PrPtGa3 (I-4m2) by PBEsol → crystallographic density D_x 9.816 g/cm3, mean nearest-neighbor separation 2.629 Å, lattice parameter a 4.137 Å, unit cell dimension c 10.78 Å, Pr-site bond length averaged over the 16 nearest neighbours 3.284 Å
Ag5LiF6 (P-3m1) by PBE → crystallographic density D_x 6.572 g/cm3, mean nearest-neighbor separation 2.404 Å, lattice parameter a 3.152 Å, unit cell dimension c 19.39 Å, Ag-site bond length averaged over the 6 nearest neighbours 2.505 Å
Y3Sc4AlN8 (Pmmm) by PBEsol → crystallographic density D_x 5.026 g/cm3, mean nearest-neighbor separation 2.231 Å, lattice parameter a 3.249 Å, lattice constant b 6.489 Å, unit cell dimension c 9.175 Å, Al-site bond length averaged over the 6 nearest neighbours 2.185 Å
ordered Nb0.75Ta0.25C (R-3m) by PBE → crystallographic density D_x 9.364 g/cm3, mean nearest-neighbor separation 2.237 Å, lattice parameter a 3.169 Å, unit cell dimension c 31.05 Å, Nb-site bond length averaged over the 6 nearest neighbours 2.244 Å
triiron silicide (Pm-3m) by PBEsol → crystallographic density D_x 7.332 g/cm3, mean nearest-neighbor separation 2.502 Å, lattice parameter a 3.538 Å, Si-site bond length averaged over the 12 nearest neighbours 2.502 Å; vs experimental value: Fe3Si (cubic, Fm-3m): density = 7.23 g/cm³
rhombohedral Ba2BiTaO6 by PBEsol → crystallographic density D_x 8.058 g/cm3, mean nearest-neighbor separation 2.174 Å, lattice parameter a 6.088 Å, unit cell dimension c 14.65 Å, minimum distance from Bi to any other atom 2.337 Å
indium nitride (F-43m) by r²SCAN → crystallographic density D_x 6.849 g/cm3, mean nearest-neighbor separation 2.165 Å, lattice parameter a 4.999 Å, minimum distance from In to any other atom 2.165 Å; vs experimental value: density = 6.97 g/cm³ (cubic, X-ray), a = 4.98 Å (3C, 298 K)
MgCdAsCl (P3m1) by PBEsol → crystallographic density D_x 3.714 g/cm3, mean nearest-neighbor separation 2.542 Å, lattice parameter a 4.418 Å, unit cell dimension c 6.537 Å, first-shell ⟨d⟩ at the Cd site 2.496 Å